DFT results

The (001) face of fcc aluminium (10.0 Å film) was studied in r²SCAN, where its avg. NN distance rNN equals 2.819 Å, its extent of the slab's atomic coordinates along the surface normal equals 8.017 Å and its minimum nearest-neighbour distance equals 2.815 Å. The (110) face of WMo6 (C2/m, No. 12) (8.7 Å film) was studied in GGA-PBE, where its avg. NN distance rNN equals 2.608 Å, its extent of the slab's atomic coordinates along the surface normal equals 7.645 Å and its minimum nearest-neighbour distance equals 2.517 Å. Within GGA-PBE, the (001) face of scandium orthoaluminate perovskite (Pnma, No. 62) (5.0 Å film) is found to have an avg. NN distance rNN of 1.893 Å, an extent of the slab's atomic coordinates along the surface normal of 4.075 Å and a minimum nearest-neighbour distance of 1.834 Å. Within GGA-PBEsol, the (11-20) surface of CdZn4Te5 (R3m) (6.5 Å film) is found to have an avg. NN distance rNN of 2.612 Å, an extent of the slab's atomic coordinates along the surface normal of 5.072 Å and a minimum nearest-neighbour distance of 2.577 Å. The (100) surface of TiMnSi2 (Pmn21) (5.6 Å film) was studied in GGA-PBEsol, where its avg. NN distance rNN equals 2.377 Å, its extent of the slab's atomic coordinates along the surface normal equals 4.039 Å and its minimum nearest-neighbour distance equals 2.295 Å. Within PBE+D3(BJ), a nanosheet of 3R-zirconium(II) chloride (2 layers) is found to have an avg. NN distance rNN of 2.591 Å, an out-of-plane distance between the outermost atoms of 9.882 Å and an average interlayer spacing of 6.452 Å. The (010) face of NbVC (P2_1/m, No. 11) (4.5 Å film) was studied in GGA-PBEsol, where its avg. NN distance rNN equals 2.020 Å, its extent of the slab's atomic coordinates along the surface normal equals 2.948 Å and its minimum nearest-neighbour distance equals 1.994 Å. A (101) film of Th2Al (about 11 Å thick, with Y for the outermost Th) was studied in GGA-PBEsol, where its avg. NN distance rNN equals 3.016 Å, its out-of-plane distance between the outermost atoms equals 9.582 Å and its substituent–host nearest-neighbor distance in the film equals 2.977 Å. Within GGA-PBE, the (010) face of Al3As2Sb (Imm2, No. 44) (18.8 Å film) is found to have an avg. NN distance rNN of 2.511 Å, an extent of the slab's atomic coordinates along the surface normal of 17.16 Å and a minimum nearest-neighbour distance of 2.472 Å. Within GGA-PBE, the (001) face of oP10-iron tetraboride (7.5 Å film) (remark: doubtful) is found to have an avg. NN distance rNN of 1.738 Å, an extent of the slab's atomic coordinates along the surface normal of 5.812 Å and a minimum nearest-neighbour distance of 1.637 Å. Within GGA-PBEsol, the (100) face of GdNiSi (P4/nmm, No. 129) (4.0 Å film) is found to have an avg. NN distance rNN of 2.387 Å, an extent of the slab's atomic coordinates along the surface normal of 2.091 Å and a minimum nearest-neighbour distance of 2.272 Å. Within GGA-PBE, the (010) face of ScInN2 (C2/m, No. 12) (6.5 Å film) is found to have an avg. NN distance rNN of 2.136 Å, an extent of the slab's atomic coordinates along the surface normal of 5.030 Å and a minimum nearest-neighbour distance of 2.039 Å. The (100) surface of MgTaNbO6 (P-421m) (4.7 Å film) was studied in GGA-PBEsol, where its avg. NN distance rNN equals 1.875 Å, its extent of the slab's atomic coordinates along the surface normal equals 4.428 Å and its minimum nearest-neighbour distance equals 1.792 Å. Within GGA-PBEsol, the (110) face of thortveitite-type indium digermanate (C2/m, No. 12) (10.5 Å film) is found to have an avg. NN distance rNN of 1.842 Å, an extent of the slab's atomic coordinates along the surface normal of 9.809 Å and a minimum nearest-neighbour distance of 1.764 Å. The (100) face of D022 titanium trialuminide (I4/mmm, No. 139) (3.8 Å film) was studied in DFT-LDA, where its avg. NN distance rNN equals 2.660 Å, its extent of the slab's atomic coordinates along the surface normal equals 2.013 Å and its minimum nearest-neighbour distance equals 2.640 Å. Within GGA-PBE, the (001) face of pyrite-type nickel diarsenide (Pa-3, No. 205) (5.8 Å film) is found to have an avg. NN distance rNN of 2.284 Å, an extent of the slab's atomic coordinates along the surface normal of 3.713 Å and a minimum nearest-neighbour distance of 2.275 Å.